Simulation summary

Within HSE06, Ag4AuSc5 (P4/mmm) is found to have an energy of formation of -0.40 eV per atom. Br6GaSb (R-3) was studied in r2SCAN, where its energy of formation equals -0.82 eV per atom. N4Sc3Zr2 (R-3m) was studied in PET-OMAD-S (machine-learned potential), where its energy of formation equals -1.87 eV per atom. NiAgPt5 (R3m) was studied in PET-OMat-S (machine-learned potential), where its energy of formation equals 0.02 eV per atom. HfIn2Pt12Zr (I4/mmm) was studied in PBEsol, where its energy of formation equals -0.77 eV per atom. Within MACE-MPA-0 (machine-learned potential), Co4Cu (R-3m) is found to have an energy of formation of 0.05 eV per atom. Within MACE-MPA-0 (machine-learned potential), Au3Bi2KRb2 (R-3m) is found to have an energy of formation of -0.36 eV per atom. Within PBEsol, AsAu2Mg2Sb (P3m1) is found to have an energy of formation of -0.34 eV per atom. HgPb3Sn2Te6 (C2/m) was studied in MACE-MPA-0 (machine-learned potential), where its energy of formation equals -0.32 eV per atom. Ge7S2Se2Te3 (R-3m) was studied in MACE-MPA-0 (machine-learned potential), where its energy of formation equals -0.15 eV per atom. Within HSE06, InIr7 (Fm-3m) is found to have an energy of formation of 0.01 eV per atom. AgNi5P (P4/mmm) was studied in PET-OMat-S (machine-learned potential), where its energy of formation equals -0.12 eV per atom. CoPd3Sn4 (P-3m1) was studied in r2SCAN, where its energy of formation equals -0.33 eV per atom. Within PET-OMat-S (machine-learned potential), GeMn8 (I4/mmm) is found to have an energy of formation of -0.04 eV per atom. Au2CuIn2Ni (P3m1) was studied in LDA (remark: doubtful: it includes the strain energy of another functional's geometry), where its energy of formation equals -0.06 eV per atom. F2HLi (R-3m) was studied in r²SCAN+rVV10, where its energy of formation equals -2.51 eV per atom. Measurements on it find a formation enthalpy of -938.05 kJ/mol. Au3LaO4 (Pm-3n) was studied in r2SCAN, where its energy of formation equals -1.03 eV per atom. MgO4SnZn2 (Imm2) was studied in LDA (remark: doubtful: it includes the strain energy of another functional's geometry), where its energy of formation equals -1.64 eV per atom. Within HSE06, Sr2CaPBi (P4/mmm) (remark: doubtful: it includes the strain energy of another functional's geometry) is found to have an energy of formation of -1.04 eV per atom. Within MS-PBEl, Ba6Mo2N6O (R-3) (remark: doubtful: it includes the strain energy of another functional's geometry) is found to have an energy of formation of -0.93 eV per atom. Within OFR2, CdMnSi (P4/nmm) (remark: doubtful: it includes the strain energy of another functional's geometry) is found to have an energy of formation of -0.03 eV per atom. InSbSe3 (P3m1) was studied in HSE06+D3(BJ) (remark: doubtful: it includes the strain energy of another functional's geometry), where its energy of formation equals -0.44 eV per atom. AlCo7RuTa3 (P3m1) was studied in HSE06, where its energy of formation equals -0.18 eV per atom. Within r²SCAN-L, HfTe4W (Cm) (remark: doubtful: it includes the strain energy of another functional's geometry) is found to have an energy of formation of -0.34 eV per atom.